Calculated properties

effective-mass theory with HSE06 parameters and dopant level, in ionisation statistics gives silicon strained by +0.45% and containing 2×10¹⁴ boron atoms per cm³ a carrier freeze-out point of 57.2 K. effective-mass theory with HSE06 parameters and dopant level, in ionisation statistics gives GaAs (dopant: Si, doping level: 1×10¹³/cm³, strain: +0.3%) a carrier freeze-out point of 33.9 K. effective-mass theory with HSE06 parameters and dopant level, in ionisation statistics predicts that silicon doped with 4×10¹³ cm⁻³ of aluminum at a strain of +0.3% has a carrier freeze-out point of 57.4 K. effective-mass theory with HSE06 parameters and dopant level, in ionisation statistics gives SiC (dopant: N, doping level: 3×10¹³/cm³, strain: +0.15%) a carrier freeze-out point of 55.5 K.